Calculated properties

According to r2SCAN, Pd<sub>2</sub>CuSn<sub>4</sub> (R-3m, No. 166) has an elastic constant (C11) of 124 GPa, an elastic constant (C12) of 79.0 GPa, an elastic constant (C13) of 71.2 GPa, an elastic constant (C33) of 146 GPa, an elastic constant (C44) of 39.6 GPa and an elastic constant (C14) of 3.3 GPa. At the r2SCAN+rVV10 level, lead selenide (I4/mmm, No. 139) (remark: elastically unstable) shows an elastic constant (C11) of 80.7 GPa, an elastic constant (C12) of 46.4 GPa, an elastic constant (C13) of 1.9 GPa, an elastic constant (C33) of 42.1 GPa, an elastic constant (C44) of -10.0 GPa and an elastic constant (C66) of 58.2 GPa. At the r2SCAN level, Cu3Mo2O8(OH)2 (P-1) shows an elastic constant (C44) of 23.7 GPa, an elastic constant (C55) of 36.6 GPa, an elastic constant (C66) of 23.1 GPa, an elastic constant (C14) of -4.9 GPa, an elastic constant (C15) of -12.4 GPa and an elastic constant (C16) of 2.9 GPa. According to r2SCAN, LaPdGe (P-6m2, No. 187) has an elastic constant (C11) of 148 GPa, an elastic constant (C12) of 95.0 GPa, an elastic constant (C13) of 73.9 GPa, an elastic constant (C33) of 71.8 GPa and an elastic constant (C44) of 25.0 GPa. According to r2SCAN, VCuZnAl (P4mm) has an elastic constant (C11) of 223 GPa, an elastic constant (C12) of 32.0 GPa, an elastic constant (C13) of 120 GPa, an elastic constant (C33) of 143 GPa, an elastic constant (C44) of 122 GPa and an elastic constant (C66) of 34.3 GPa. At the r2SCAN level, TiTa<sub>5</sub>Pt<sub>2</sub> (P-4m2, No. 115) shows an elastic constant (C11) of 457 GPa, an elastic constant (C12) of 122 GPa, an elastic constant (C13) of 123 GPa, an elastic constant (C33) of 440 GPa, an elastic constant (C44) of 89.1 GPa and an elastic constant (C66) of 90.9 GPa. At the r2SCAN level, Sc<sub>2</sub>ZrAl<sub>3</sub> (Imma, No. 74) shows an elastic constant (C44) of 91.2 GPa, an elastic constant (C55) of 34.7 GPa and an elastic constant (C66) of 90.0 GPa. At the r2SCAN+rVV10 level, Hf2Se3S (P-3m1) shows an elastic constant (C11) of 132 GPa, an elastic constant (C12) of 25.6 GPa, an elastic constant (C13) of 8.3 GPa, an elastic constant (C33) of 36.2 GPa, an elastic constant (C44) of 10.5 GPa and an elastic constant (C14) of -3.1 GPa. According to r2SCAN, Er4YAl15 (R-3m) has an elastic constant (C11) of 155 GPa, an elastic constant (C12) of 34.7 GPa, an elastic constant (C13) of 48.1 GPa, an elastic constant (C33) of 178 GPa, an elastic constant (C44) of 79.4 GPa and an elastic constant (C14) of -1.1 GPa. At the r2SCAN level, Ni5Ga (Cmmm) shows an elastic constant (C44) of 134 GPa, an elastic constant (C55) of 132 GPa and an elastic constant (C66) of 126 GPa. According to r2SCAN+U, FeAu<sub>3</sub>O<sub>6</sub> (C2/m, No. 12) has an elastic constant (C46) of 19.9 GPa. According to r2SCAN, ErNiSn (Pnma, No. 62) has an elastic constant (C44) of 49.9 GPa, an elastic constant (C55) of 53.9 GPa and an elastic constant (C66) of 52.2 GPa. At the r2SCAN level, FeNi<sub>5</sub> (C2/m, No. 12) shows an elastic constant (C44) of 90.8 GPa, an elastic constant (C55) of 91.2 GPa, an elastic constant (C66) of 115 GPa, an elastic constant (C15) of 41.8 GPa, an elastic constant (C25) of -43.5 GPa and an elastic constant (C35) of 3.4 GPa. According to r2SCAN, Y<sub>3</sub>IrAg<sub>2</sub>In<sub>3</sub> (P-62m, No. 189) has an elastic constant (C11) of 136 GPa, an elastic constant (C12) of 64.2 GPa, an elastic constant (C13) of 71.5 GPa, an elastic constant (C33) of 97.5 GPa and an elastic constant (C44) of 45.8 GPa. According to r2SCAN+U, Cu3MnV4O14 (P1) has an elastic constant (C44) of 46.6 GPa, an elastic constant (C55) of 44.9 GPa, an elastic constant (C66) of 28.7 GPa, an elastic constant (C14) of 0.2 GPa, an elastic constant (C15) of -11.7 GPa and an elastic constant (C16) of -23.6 GPa. At the r2SCAN level, Sc3O2Se2 (C2/m) shows an elastic constant (C44) of 55.7 GPa, an elastic constant (C55) of 30.6 GPa, an elastic constant (C66) of 75.8 GPa, an elastic constant (C15) of -5.3 GPa, an elastic constant (C25) of 2.3 GPa and an elastic constant (C35) of 13.2 GPa.